Computed values

| compound | symmetry | case | method | remark | result | expt. |
|---|---|---|---|---|---|---|
| Hg₂CdTe₃ | Cc | - | Boltzmann equation in r²SCAN+rVV10 | without scattering by electrons | anisotropy factor κ_lat(max)/κ_lat(min) at T = 300 K from the BTE with the r2SCAN meta-GGA 1.20; r2SCAN BTE phonon thermal conductivity κph in the direction of poorest heat conduction at 300 K 0.47 W/m-K; average κ_lat (r2SCAN+vdW, 300 K) 0.50 W/m-K | - |
| MoSi₂O₆ | C2/c | - | r²SCAN+U | - | volume 12.3 Å3/atom | - |
| MgZn₂Se₃ | Cmc2₁ | temperature: 600, bands: hse06, carriers: electrons, doping: 19 | perturbation theory (r²SCAN) | - | ε∞ (AMSET input) 5.5 | - |
| Pt₅InP(111) surface | P4/mmm | - | DFT-r2SCAN | - | WF 5.05 eV | - |
| Y3O4Br | Cmcm | - | DFT-HSE06 | - | computed E_gap 5.78 eV | - |
| MgP₂ | C2/m | - | r²SCAN+rVV10, from the optical spectrum | - | plasma frequency of the Drude term 4.20 eV | - |
| CuHgSe₂ | P2₁/c | - | DFT-r2SCAN | - | net magnetization 0.00 Bohr magnetons per atom | - |
| Bi14MoO24 | P1 | (-111) surface | DFT-r2SCAN | - | surface energy γ 0.25 J/m2 | - |
| Rb₂HgSnTe₄ | I4̄2m | - | r²SCAN+rVV10 | - | net magnetization 0.00 Bohr magnetons per atom | - |
| Y₄SeS₅ | C2/m | - | DFT-r2SCAN | - | net magnetization 0.00 Bohr magnetons per atom | - |
| GaZr4N3 | P63/mmc | - | r²SCAN, with independent particles | - | extinction coefficient k of the film at 365 nm 2.11; film n at 365 nm 1.49 | - |
| V₁₂O₂₉ | C2/m | - | DFT-r2SCAN | - | heat of formation -2.48 eV/atom | - |
| GeV3O9 | P4/ncc | - | r²SCANh | - | volume 13.9 Å3/atom | - |
| Ba₄Nb₂O₉ | P6₃/m | - | DD-r²SCANH with spin-orbit coupling | - | computed E_gap 6.36 eV | - |
| Li₅Ga₆(010) surface | Cmmm | - | DFT-r2SCAN | - | surface energy γ 0.50 J/m2 | - |
| ScGe | Cmcm | - | DFT-r2SCAN | - | volume 19.1 Å3/atom | - |
| La3Au8Al3 | C2/m | - | DFT-r2SCAN | - | clean-limit coherence length (r2SCAN) 590 nm; London magnetic penetration depth of the defect-free crystal from r2SCAN 70 nm; twice the first moment of the Eliashberg function α²F(ω) in r2SCAN 87 meV²; ω_log (r2SCAN) 8.4 meV | - |
| Mn₂CoB₂ | Cmmm | - | r²SCAN, harmonic | - | highest phonon frequency calculated with r2SCAN 844 cm-1; lowest phonon frequency at cell-doubling wave vectors from r2SCAN (negative values denote imaginary modes) 140 cm-1; upper edge divided by lower edge of the lowest-frequency gap in the r2SCAN phonon spectrum (set to 1 without a gap) 1.49; r2SCAN harmonic volumetric specific heat at 298 K 3.369 MJ/(m³·K) | - |
| HfVP | P6̄2m | - | DFT-r2SCAN | - | net magnetization 0.44 Bohr magnetons per atom | - |
| cubic La₂O₃ | - | - | DFT-HSE06 | - | heat of formation -3.53 eV/atom | La2O3 (P-3m1): formation enthalpy -435 kcal/mol (298 K) |
| CuIn2Se4 | I-4 | - | DFT-r2SCAN | - | ω_log (r2SCAN) 7.8 meV; twice the first moment of the Eliashberg function α²F(ω) in r2SCAN 53 meV² | - |
| Y₂Ni₄ZnSi₃(112) surface | P4̄m2 | NM calculation | DFT-r2SCAN | - | surface energy γ 1.58 J/m2 | - |
| brownmillerite-type Sr₂In₂O₅ | - | - | r²SCANh | without LO-TO splitting | top zone-centre optical mode 703 cm-1 | - |
| Sr₂Rh₄PtB₄ | Fmmm | - | r²SCAN, with independent particles | - | extinction coefficient k of the film at 365 nm 1.89; film n at 365 nm 2.35 | - |
| BaSnS2 | P21/c | - | r²SCAN+rVV10 | - | heat of formation -1.53 eV/atom | - |
| Hf3Sn | I4/mmm | - | Ziman's formula (on r²SCAN's electron-phonon coupling, with PBEsol's spin-orbit correction) | - | r2SCAN phonon-limited temperature coefficient of resistivity α at 300 K with any correction for spin-orbit coupling 0.348 % per K | - |
| La₄SnTe₃ | P2/c | - | DFT-r2SCAN | - | heat of formation -1.66 eV/atom | - |
| Na3Sr2SbO6 | C2/m | - | PBE0 | - | computed Eg^dir 4.76 eV; calculated density 4.40 g/cm^3; E_hull (compound itself excluded from the hull) 9 meV/atom | - |
| Li₂MgCdP₂ | P4̄m2 | - | Boltzmann equation in r²SCAN | - | relative coherence contribution to the lattice thermal conductivity at 300 K (BTE, r2SCAN) 4.02 %; anisotropy factor κ_lat(max)/κ_lat(min) at T = 300 K from the BTE with the r2SCAN meta-GGA 1.25; r2SCAN BTE phonon thermal conductivity κph in the direction of poorest heat conduction at 300 K 3.23 W/m-K; average phonon broadening relative to mode frequency at 300 K from the BTE with the r2SCAN functional 2.15 %; r2SCAN direction-averaged lattice thermal conductivity κL at 300 K 3.77 W/m-K | - |
| NbVCo | Amm2 | (101) surface | DFT-r2SCAN | - | surface energy γ 2.87 J/m2 | - |
| CoP₂O₆ | C2/c | - | Boltzmann equation in r²SCAN+U | - | κC/(κP + κC) at T = 300 K (r2SCAN+U phonon BTE) 31.22 %; mean phonon Γ/ω (r2SCAN+U, 300 K) 4.3 % | - |
| UIrGe | Pnma | - | DFT-r2SCAN | - | net magnetization 0.00 Bohr magnetons per atom | - |